As measured, AuIn2 (Fm-3m) has a density of 10.3 g/cm³. r2SCAN gives AuIn2 [Fm-3m] a calculated density of 9.99 g/cm³, a signed distance to the hull of all other phases (positive above) of -60 meV per atom, a cohesive energy E_c of 3.05 eV per atom and a N(E_F) of 0.33 per eV per atom.
r²SCAN linear response, Monte Carlo predicts that ScMnPt2 [P4/mmm] (transition: Néel) has a Néel temperature from linear-response theory of 691 K.
the RPA on the spins' coupling (on r²SCAN+U's orbitals) gives MgFeO(BO3) [Pnma] a RPA energy gain of ferromagnetic over antiparallel alignment of -26 meV per magnetic atom.
r2SCAN gives Rb2KAsF6 [Fm-3m] a calculated density of 3.54 g/cm³, a signed distance to the hull of all other phases (positive above) of 76 meV per atom and a cohesive energy E_c of 3.71 eV per atom.
r2SCAN gives Mn2FeB2 [Cmmm] a bulk elastic modulus of 212 GPa.
r2SCAN predicts that Cr3AlB4 [Pmmm] (remark: the magnetic order is undecided) has a magnetic moment per atom of 0.00 μB/atom.
r2SCAN predicts that CaCu3Rh4O12 [Im-3] has a highest magnetic moment on any atom of 0.16 Bohr magnetons, a magnetization of 0.06 T, a spin polarization ratio at the Fermi energy (absolute value) of 98 % and a magnetic energy difference ΔE = E_other − E_FM (lowest-energy other order) of 5 meV per magnetic atom.
r²SCAN+rVV10 gives a (01-12)-oriented GeI3 surface [R-3] a surface energy γ of 0.12 J m-2.